DFT results

DFT-r2SCAN run on HfSnO4 (I41/amd) finished: lowest optical phonon at the zone centre (negative if imaginary) = 68.20 cm⁻¹
DFT-HSE06 run on LiHS (Ama2) finished: energy of formation = -0.85 eV per atom [measured: LiHS (phase not stated): formation enthalpy -254.4 kJ/mol, or -0.8789 eV/atom]
SevenNet-l3i5 (machine-learned potential) run on LiAg4Br5 (I4/m) finished: lowest optical phonon at the zone centre (negative if imaginary) = 29.95 cm⁻¹
WC run on Zr2Se (P-3m1) finished: calculated band gap = 0.00 eV